DFT-PBE run on Ga2AlPAs2 (space group Pm, monoclinic) finished: hole mass (harmonic mean over directions) = 0.170 m_e
DFT-r2SCAN run on Cd4SSe2Te (space group Pm, monoclinic), +2% biaxial strain in the (001) plane finished: hole mass (harmonic mean over directions) = 0.280 m_e, energy relative to the unstrained cell = 4.670 meV/atom, mean in-plane stress, positive in tension = 1.377 GPa